Calculated properties

## ZB GaAs, Na_Ga
r²SCAN results
Bader charge of the Na atom (defect charge -2): 0.77 e

## As in place of one Ta atom 1.3 Å below the Al-terminated Al3Ta(110) surface, As relaxes off the site
BEEF-vdW on rescaled rev-vdW-DF2 geometries results
remark: the same calculation in rev-vdW-DF2 missed its lab check on pure metals
substitution energy (As taken from gaseous AsH3 minus 3/2 H2, Ta returned to solid Ta): 1.04 eV
segregation energy (from the like site 4.0 Å deep, negative if this site is favored): -0.60 eV

## otherwise H-covered Si0.75Ge0.25(001)-2×1, strained to the lattice of Si (−1.0%), reaction Cl* + H* → HCl(g) (recombinative desorption) at the two atoms of one dimer (Si-Cl and Si-H), 2.36 nm² cell
HSE06-D3(BJ)//r2SCAN+rVV10 results
remark: r2SCAN+rVV10 missed its lab check on barriers; one random arrangement of the alloy; the saddle may be that of another motion
activation barrier: 2.71 eV
reverse barrier (from the adsorbed products): 0.01 eV
overall barrier (largest rise from any state to a later one, desorption included): 2.98 eV

## oxygen vacancy (V_O) in amorphous indium zinc oxide with In:Zn = 1:2, 156-atom sample no. 6, Fermi level at the conduction band minimum, against ½O2
DD-PBE0 results
remark: a learned potential made the glass; not checked against measurements; the highest saddle's energy is only estimated
lowest formation energy plus long-range migration barrier (charge +2): 4.04 eV

## reaction intermediate for cleavage of the Si–O bond in Si(OH)3-OSiF3 (SiO2 cluster model) by H3PO4 in aqueous solution, 3 further explicit waters, etchant at 1 mol/L, associative path; at this point: adduct
ωB97M-V/SMD//B3LYP-D4 results
Si-O Wiberg bond order (bond to the leaving group): 0.51
intrinsic atomic orbital charge on the central Si: 1.88 e
intrinsic atomic orbital charge on the leaving O: -1.04 e

## an adlayer of atomic C on Al-terminated γ-TiAl(110), 1.37 nm² cell
optB88-vdW//rev-vdW-DF2 results
remark: not checked against measurements; a forced packing, past saturation
mean formation energy per adsorbate (12.4 per nm², against CH4(g) and H2(g)): 1.97 eV

## alpha-Al2O3 (No. 167), Mg_Al
DD-RSH-CAM results
remark: a lower state may be missing; the host's gap may be too wide; this method missed its lab check
transition level above valence band (0/-1): 2.12 eV
transition level below conduction band (0/-1): 7.86 eV
measured: Al2O3 (sapphire, R-3c): defect level above the valence band 0.7 eV (single crystal, for Mg, 220 to 300 K, acceptor, thermal energy to free trapped hole, compensated crystals after UV excitation, thermal recombination kinetics)

## amorphous form of Ga2O3, O atom (bonded to 3 Ga; 2.73 Å from the defect) at an O vacancy (charge +2; the missing O was bonded to 3 Ga; nearest metals Ga at 1.9 Å, Ga at 2.0 Å, Ga at 2.1 Å, Ga at 2.7 Å and Ga at 2.9 Å)
r²SCAN results
remark: such values missed their lab check; a learned potential made the glass
quadrupole coupling C_Q of ¹⁷O: 6.64 MHz
field-gradient asymmetry η: 0.22